Computed values

At the PET-OMat-S (machine-learned potential) level, SmLaSb2Te2 [P4mm, no. 99] shows a polycrystalline shear modulus in the Voigt-Reuss-Hill approximation of 15.69 GPa, a Young's modulus E in the Hill approximation of 42.88 GPa, an elastic stiffness c11 of 95.07 GPa, an elastic stiffness c12 of 48.24 GPa, an elastic stiffness c13 of 27.04 GPa and an elastic stiffness c33 of 90.76 GPa. At the r2SCAN+rVV10 level, Al4TeSe2S [P3m1, no. 156] shows a polycrystalline shear modulus in the Voigt-Reuss-Hill approximation of 18.26 GPa, a Young's modulus E in the Hill approximation of 45.58 GPa, an elastic stiffness c11 of 97.34 GPa, an elastic stiffness c12 of 26.49 GPa and an elastic stiffness c13 of 9.41 GPa. According to PET-OMAD-S (machine-learned potential), IrAgCdSn [P21, no. 4] has a polycrystalline shear modulus in the Voigt-Reuss-Hill approximation of 28.26 GPa and a Young's modulus E in the Hill approximation of 78.63 GPa. At the PET-OMat-S (machine-learned potential) level, NiAg7 [Cmmm] shows a polycrystalline shear modulus in the Voigt-Reuss-Hill approximation of 24.78 GPa and a Young's modulus E in the Hill approximation of 68.58 GPa. According to DFT-LDA, AgBiF4 [R-3m, no. 166] has a polycrystalline shear modulus in the Voigt-Reuss-Hill approximation of 24.84 GPa, a Young's modulus E in the Hill approximation of 67.85 GPa, an elastic stiffness c11 of 150.4 GPa, an elastic stiffness c12 of 79.85 GPa and an elastic stiffness c13 of 60.29 GPa. According to PET-OMAD-S+D3(BJ) (machine-learned potential), InSbSe3 [R3m] has a polycrystalline shear modulus in the Voigt-Reuss-Hill approximation of 21.30 GPa, a Young's modulus E in the Hill approximation of 55.86 GPa, an elastic stiffness c11 of 87.12 GPa, an elastic stiffness c12 of 39.76 GPa, an elastic stiffness c13 of 34.37 GPa and an elastic stiffness c33 of 61.63 GPa. According to PBE+D3(BJ), 3R-CuInO2 has a polycrystalline shear modulus in the Voigt-Reuss-Hill approximation of 30.23 GPa, a Young's modulus E in the Hill approximation of 83.72 GPa, an elastic stiffness c11 of 161.7 GPa, an elastic stiffness c12 of 70.14 GPa and an elastic stiffness c13 of 95.01 GPa. At the rVV10 level, PbO [P4/nmm, no. 129] shows a polycrystalline shear modulus in the Voigt-Reuss-Hill approximation of 12.51 GPa, a Young's modulus E in the Hill approximation of 33.23 GPa, an elastic stiffness c11 of 66.56 GPa, an elastic stiffness c12 of 64.89 GPa, an elastic stiffness c13 of 19.41 GPa and an elastic stiffness c33 of 24.48 GPa.